Calculated properties

GGA-PBEsol gives a neutral Zn-on-Cd antisite (site 2 of 2) in CdZnO2 (R3m) (32-atom cell, from the pure elements) a formation enthalpy of -0.96 eV.

GGA-PBEsol gives neutral antisite Ta on the Mo sublattice (next to 8 Mo) in TaMo3 (P4/mmm) (Ta-rich environment, 32 atoms per supercell) a formation enthalpy of -0.50 eV.

DFT-LDA predicts that the (010) BiIn3S6 surface (P2_1/m) (d_slab = 5.8 Å) has a theoretical direct gap Eg,dir of 0.586 eV.

HISS gives the (100) ordered In0.4Al0.6Sb surface (I-4m2) (d_slab = 4.5 Å) an electron affinity of 3.53 eV.

DD-r²SCANH gives a neutral Te vacancy (next to 3 Ba, 2 Ca and 1 Sn) in Ba2CaSnTe4 (P2/m) (32-atom cell) a theoretical energy separation between the highest filled and lowest empty states of 1.134 eV.

PBEsol+DMFT gives BaRuO3 (P6_3mc) a largest screened d-shell local moment in the paramagnetic phase of 0.761 μB and an instantaneous d-shell moment (maximum over sites) of 1.659 μB.

DFT-LDA gives In8MgSe7 (P3m1) (two widely spaced dopants) (remark: doubtful: it includes the strain energy of another functional's geometry) a pair interaction energy E_int (negative values indicate attraction) of -0.907 eV.

LAK gives the (10-11) surface of Li2CeN2 (P-3m1) (10.7 Å film) an electron affinity of 1.85 eV.

OFR2 predicts that Ca2Pt4NiGe3 (P-4m2) has a N(E) within ~0.4 eV of EF of 0.639 states/eV per atom.

OFR2 predicts that Mn2B (I4/mcm) has a N(E) within ~0.4 eV of EF of 0.968 states/eV per atom.

GGA-PBEsol predicts that Ta2V6Pd (Immm) has a N(E) within ~0.4 eV of EF of 1.016 states/eV per atom and a mixing energy relative to Ta8Pd and V8Pd in the I4/mmm structure of 16.62 meV atom⁻¹.

PET-OMAD-S (machine-learned potential) gives a neutral C vacancy in Ti2AlC (R-3m) (28-atom cell, from the pure elements) a formation enthalpy of 3.03 eV.

HSE06+D3(BJ) predicts that a neutral missing Hf atom in HfZr2SnSe8 (P-3m1) (48-atom host supercell, chemical potentials taken from the elemental phases) (remark: doubtful: it includes the strain energy of another functional's geometry) has a formation enthalpy of 7.11 eV.

r²SCAN gives KHgSe (C2/m) a minimum distance between any two atoms of 2.738 Å.

DFT-LDA predicts that Zr3RhCu2Al3 (P-62m) (remark: doubtful: it includes the strain energy of another functional's geometry) has a ΔEf of -0.59 eV/atom.

HSE predicts that MgZn3S2Se2 (Pm) has an electron band mass of 0.18 m₀.

r²SCAN predicts that neutral O in an interstitial position in ordered HfSe1.5Te0.5 (C2/m) (calculated in a cell of 24 atoms) has a N(E) within ~0.4 eV of EF of 0.055 states/eV per atom.

GGA-PBEsol predicts that AgSnBi (F-43m) has a N(E) within ~0.4 eV of EF of 0.381 states/eV per atom.

r²SCAN predicts that Ga on the Sn site in Hf4SnC2Bi (P-6m2) (site fraction 1/4) (remark: doubtful) has an energy of substitution of -0.07 eV.

r²SCAN+rVV10+SOC predicts that Zn on the Ga site in InGaS3 (P6_1) (site fraction 1/6) has an energy of substitution of 1.60 eV.

PBEsol+DMFT gives the (110) Fe2AlSi surface (P4/mmm) (d_slab = 3.9 Å) a largest screened d-shell local moment in the paramagnetic phase of 1.443 μB, an instantaneous d-shell moment (maximum over sites) of 2.122 μB and an effective mass enhancement of 3.260.

r²SCAN+D3(BJ) gives NbMo3S7Se (Pm) an a of 5.600 Å, a unit-cell parameter b of 3.232 Å and a unit-cell edge length c of 12.26 Å.

SG4 gives La4AuAg2Ga (R-3m) a N(E) within ~0.2 eV of EF of 0.968 states/eV per atom.

r²SCAN+D3(BJ) predicts that CsBeCl3 (C2/m) (remark: doubtful) has a hole eff. mass (directional harmonic avg.) of 4.466 m₀.